Calculated properties

Calculations on the surface reaction CH₂ICHO_ads → CH₂ICH_ads + O_ads on single-crystal Ru(0001) with harmonic transition-state theory on RPBE//rev-vdW-DF2 (remark: further bonds break past the saddle) yield a log₁₀ of the forward rate constant kf (s⁻¹) at 200 °C of 0.9, a log₁₀ of the forward rate constant kf (s⁻¹) at 300 °C of 3.1, a log₁₀ of the forward rate constant kf (s⁻¹) at 400 °C of 4.7, a log10 kb (s⁻¹ per site, unit coverages) at 300 °C of -5.7 and a log10 of the reactive sticking probability at 300 °C of -10.3.

With harmonic transition-state theory on RPBE//rev-vdW-DF2, we obtain for the reaction Al(CH3)3* + MoOF4* → Al(CH3)3F* + MoOF3* on Mo(110) (remark: the barrier may be too low, as DFT didn't follow the whole path) a lg(kf/s⁻¹) at 200 °C, site-normalised, unit coverages of 8.8, a lg(kf/s⁻¹) at 300 °C, site-normalised, unit coverages of 9.6, a lg(kf/s⁻¹) at 400 °C, site-normalised, unit coverages of 10.2 and a log10 kb (s⁻¹ per site, unit coverages) at 300 °C of 1.6.

With harmonic transition-state theory on rev-vdW-DF2, we obtain for the reaction Rh(CH2CHCH2)3* + O* → Rh(CH2CHCH2)2* + CH2CHCH2O* on Rh(111) precovered with 5.7 CO per nm² (A = 1.57 nm²) (remark: this method missed its lab check on clean surfaces' barriers; the barrier may be too low, as DFT didn't follow the whole path; DFT didn't follow the whole path) a lg(kf/s⁻¹) at 200 °C, site-normalised, unit coverages of -2.9, a lg(kf/s⁻¹) at 300 °C, site-normalised, unit coverages of -0.1, a lg(kf/s⁻¹) at 400 °C, site-normalised, unit coverages of 1.9 and a log10 kb (s⁻¹ per site, unit coverages) at 300 °C of -12.2.

With harmonic transition-state theory on r²SCAN+rVV10//rev-vdW-DF2, we obtain for the splitting of an adsorbed O₂ molecule into 2 O adatoms on O-precovered Ir(111), initial O coverage 9.7 nm⁻² (A = 1.03 nm²) (remark: the same calculation in rev-vdW-DF2 missed its lab check on clean surfaces' barriers; the layer rearranges into a higher form than its reference, and a lower one may exist; the barrier may be too high, as the path starts above the reactants' lowest state; the search may have missed a lower arrangement of the layer) a log₁₀ of the forward rate constant kf (s⁻¹) at 200 °C of 9.1, a log₁₀ of the forward rate constant kf (s⁻¹) at 300 °C of 9.8 and a log₁₀ of the forward rate constant kf (s⁻¹) at 400 °C of 10.2.

With harmonic transition-state theory on r²SCAN+rVV10//rev-vdW-DF2, we obtain for the surface reaction CHCO_ads → CCO_ads + H_ads on single-crystal Cu(111) (remark: the same calculation in rev-vdW-DF2 missed its lab check on barriers) a log₁₀ of the forward rate constant kf (s⁻¹) at 200 °C of 5.1, a log₁₀ of the forward rate constant kf (s⁻¹) at 300 °C of 6.5, a log₁₀ of the forward rate constant kf (s⁻¹) at 400 °C of 7.4 and a log10 kb (s⁻¹ per site, unit coverages) at 300 °C of 5.0.

With harmonic transition-state theory on optB88-vdW//rev-vdW-DF2, we obtain for SiBr₂I(ads) → SiBr₂(ads) + I(ads) on Si-terminated C54-phase TiSi₂(111) (remark: the same calculation in rev-vdW-DF2 missed its lab check on barriers) a log₁₀ of the forward rate constant kf (s⁻¹) at 200 °C of 11.6, a log₁₀ of the forward rate constant kf (s⁻¹) at 300 °C of 11.7, a log₁₀ of the forward rate constant kf (s⁻¹) at 400 °C of 11.8 and a log10 kb (s⁻¹ per site, unit coverages) at 300 °C of 10.3.